r²SCAN (VASP, on a learned potential's structure, coarse mesh) run on Ru(11-22) GB finished: grain boundary energy per unit area = 0.782 J/m^2